formula  system  method  remark  s-channel spin population in the atom's projector augmented-wave sphere [electrons]  atomic p spin population (PAW sphere) [electrons]  local d spin magnetization in the PAW sphere [electrons]
low-density a-InGaZnO₄ (ρ = 4.75 g/cm³)  In atom (neighbours O at 2.06, 2.06, 2.10, 2.16 and 2.35 Å; nearest metal Ga at 3.17 Å; 6.18 Å from the defect) at an O vacancy (charge +1; the missing O was bonded to 1 In, 1 Ga and 2 Zn; nearest metals Ga at 2.0 Å, In at 2.1 Å, Zn at 2.7 Å, Zn at 2.8 Å and In at 3.3 Å)  HSE06 on r2SCAN geometries  a learned potential made the glass; this form is never the stable one in HSE06  0.003  0.002  0.001